First-principles data

Na4UO5 (I4/m, no. 87) by r2SCAN meta-GGA (remark: without LO-TO splitting) => highest-frequency Γ mode without LO–TO splitting 676 cm⁻¹
InBi4Se7 (P-3m1) by rVV10 (remark: without LO-TO splitting) => highest-frequency Γ mode without LO–TO splitting 166 cm⁻¹
UCoGa5 (P4/mmm, no. 123) by HSE06 hybrid DFT (remark: without LO-TO splitting) => highest-frequency Γ mode without LO–TO splitting 265 cm⁻¹
MgSbTe2Cl (C2/m, no. 12) by PET-OMAD-S (machine-learned potential) (remark: without LO-TO splitting) => highest-frequency Γ mode without LO–TO splitting 254 cm⁻¹
Pt5Zn3 (Pbam, no. 55) by DFT (PBEsol) (remark: without LO-TO splitting) => highest-frequency Γ mode without LO–TO splitting 221 cm⁻¹
MoZn5 (P-62m) by HSE06 hybrid DFT (remark: without LO-TO splitting) => highest-frequency Γ mode without LO–TO splitting 245 cm⁻¹
Ta6WSi (Pm-3, no. 200) by DFT (PBEsol) (remark: without LO-TO splitting) => highest-frequency Γ mode without LO–TO splitting 244 cm⁻¹
MgAg2MoSe4 (I-4, no. 82) by PET-OMat-S (machine-learned potential) (remark: not the ground state; without LO-TO splitting) => highest-frequency Γ mode without LO–TO splitting 268 cm⁻¹
MgHg2ZnTe4 (R3m) by PET-OMat-S (machine-learned potential) (remark: without LO-TO splitting) => highest-frequency Γ mode without LO–TO splitting 251 cm⁻¹
Cu2MgGeTe4 (I-4) by MACE-MPA-0+D3(BJ) (machine-learned potential) (remark: without LO-TO splitting) => highest-frequency Γ mode without LO–TO splitting 250 cm⁻¹
C8H8Fe2N8O4S2 (P-1), at 0.5 GPa by r2SCAN+D3(BJ) (remark: doubtful: a label or description may not fit the structure that was computed; without LO-TO splitting) => highest-frequency Γ mode without LO–TO splitting 3221 cm⁻¹
Si2GeSn (Pmm2) by GFN1-xTB (tight binding) (remark: without LO-TO splitting) => highest-frequency Γ mode without LO–TO splitting 458 cm⁻¹
Sc2FeZn4Ge2 (I4/mmm, no. 139) by MACE-MPA-0 (machine-learned potential) (remark: without LO-TO splitting) => highest-frequency Γ mode without LO–TO splitting 248 cm⁻¹
NbPt2 (Fd-3m, no. 227) by vdW-DF (remark: without LO-TO splitting) => highest-frequency Γ mode without LO–TO splitting 272 cm⁻¹
HfPd2In (P4/mmm, no. 123), ε_[100] = +0.75%, uniaxial by DFT (PBEsol) (remark: without LO-TO splitting) => highest-frequency Γ mode without LO–TO splitting 165 cm⁻¹
Cu3AsSSe3 (Cm, no. 8) by PET-OMat-S (machine-learned potential) (remark: without LO-TO splitting) => highest-frequency Γ mode without LO–TO splitting 283 cm⁻¹
MgCdSe2 (P3m1) by DFT (PBEsol) (remark: without LO-TO splitting) => highest-frequency Γ mode without LO–TO splitting 270 cm⁻¹
Mg4PdHg2 (R-3m) by MACE-MPA-0 (machine-learned potential) (remark: without LO-TO splitting) => highest-frequency Γ mode without LO–TO splitting 217 cm⁻¹
PdCoPt4 (Pmmm, no. 47) by SevenNet-l3i5 (machine-learned potential) (remark: without LO-TO splitting) => highest-frequency Γ mode without LO–TO splitting 187 cm⁻¹
V3GaC (Pm-3m, no. 221) by PET-OMat-S (machine-learned potential) (remark: without LO-TO splitting) => highest-frequency Γ mode without LO–TO splitting 750 cm⁻¹
Mn3Co2 (C2/c, no. 15) by MACE-MPA-0 (machine-learned potential) (remark: without LO-TO splitting) => highest-frequency Γ mode without LO–TO splitting 218 cm⁻¹
Co4PdNi (Amm2) by EAM (force field) (remark: without LO-TO splitting) => highest-frequency Γ mode without LO–TO splitting 296 cm⁻¹
Pb6Ge3Si5 (R3m) by PET-OMAD-S (machine-learned potential) (remark: without LO-TO splitting) => highest-frequency Γ mode without LO–TO splitting 355 cm⁻¹
MgTe2O5 (C2/c, no. 15) by SevenNet-l3i5+D3(BJ) (machine-learned potential) (remark: without LO-TO splitting) => highest-frequency Γ mode without LO–TO splitting 751 cm⁻¹
CdBi2O6 (P-31m, no. 162) by PET-OMat-S (machine-learned potential) (remark: without LO-TO splitting) => highest-frequency Γ mode without LO–TO splitting 533 cm⁻¹
CsSnBiBr6 (P312, no. 149) by DFT (PBEsol) (remark: without LO-TO splitting) => highest-frequency Γ mode without LO–TO splitting 157 cm⁻¹
VRu2TiN4 (P3m1, no. 156) by PET-OMat-S (machine-learned potential) (remark: without LO-TO splitting) => highest-frequency Γ mode without LO–TO splitting 655 cm⁻¹
FrLi3S2 (P-3m1, no. 164) by vdW-DF2 (remark: without LO-TO splitting) => highest-frequency Γ mode without LO–TO splitting 649 cm⁻¹
C5Cl8F4N2O (C2/c, no. 15) by r2SCAN+rVV10 (remark: without LO-TO splitting) => highest-frequency Γ mode without LO–TO splitting 1093 cm⁻¹
FeIr3Ni2 (Cmmm) by SevenNet-0 (machine-learned potential) (remark: without LO-TO splitting) => highest-frequency Γ mode without LO–TO splitting 233 cm⁻¹
Ti2W3Sn (Cmmm, no. 65) by PET-OMat-S (machine-learned potential) (remark: without LO-TO splitting) => highest-frequency Γ mode without LO–TO splitting 265 cm⁻¹
ordered Ba0.5Sr0.5TiO3 (Pmm2, no. 25) by rigid-ion Morse (force field) (remark: doubtful; without LO-TO splitting) => highest-frequency Γ mode without LO–TO splitting 714 cm⁻¹